Calculated properties

1. MnCo3Ga4 (space group P4/mmm), Fe substituting for Co (8-fold site), 1 in 12: r²SCAN+rVV10 (remark: doubtful) largest local spin magnetic moment μ_spin 3.312 Bohr magnetons
2. CoOsF6 (space group R-3): PBEsol+U (remark: doubtful: the moment doesn't fit the electron count, so bands are partly filled on this k-mesh) largest local spin magnetic moment μ_spin 2.616 Bohr magnetons
3. BaMnAs2O8 (space group C2/m), (110)-oriented surface, film 8.9 angstroms in thickness: PBEsol+U (remark: not the ground state) largest local spin magnetic moment μ_spin 2.738 Bohr magnetons
4. NaFeO2 (space group Pc): r²SCAN+rVV10 largest local spin magnetic moment μ_spin 3.682 Bohr magnetons [lab value: NaFeO2 (β, Pna21): ordered moment = 4.2 μB (for Fe, 290 K)]
5. cobaltous oxide (space group P63mc): HSEsol (remark: not the ground state) largest local spin magnetic moment μ_spin 2.482 Bohr magnetons [lab value: CoO (rock salt, Fm-3m): ordered moment = 3.8 μB (for Co)]
6. V2Ti2O7 (space group P-1): r²SCAN+rVV10 largest local spin magnetic moment μ_spin 1.516 Bohr magnetons
7. U2BiN2 (space group I4/mmm): HISS largest local spin magnetic moment μ_spin 1.525 Bohr magnetons
8. Mn4N3 (space group I4/mmm): DFT-HSE06 largest local spin magnetic moment μ_spin 3.776 Bohr magnetons
9. BaCo2F6 (space group P-31m): DFT-PBEsol largest local spin magnetic moment μ_spin 2.627 Bohr magnetons
10. CsVSSe2 (space group P-1), (010)-oriented surface, film 6.6 angstroms in thickness: DFT (LDA) largest local spin magnetic moment μ_spin 0.000 Bohr magnetons
11. RbLiRuF6 (space group P312), (11-20)-oriented surface, film 7.9 angstroms in thickness: DFT-r2SCAN largest local spin magnetic moment μ_spin 2.396 Bohr magnetons
12. Rb2NiCl5 (space group I4mm), (100) surface, 10.5 Å film: DFT-HSE06 largest local spin magnetic moment μ_spin 0.985 Bohr magnetons